According to RPBE//r²SCAN+rVV10, the reaction O(g) → O(surface) on iridium (100) surface, bare before adsorption, with 20.4 × 10¹⁴ O atoms/cm² adsorbed (in-plane supercell area: 1.18 nm2) (remark: r2SCAN+rVV10 missed its lab check; a rebuilt layer, which a real surface needn't reach; r2SCAN+rVV10's magnetism here may be an artefact; this coverage is unstable against its neighbours, or a lower structure was missed) has a mean reaction energy (from zero up to this coverage) of -3.76 eV.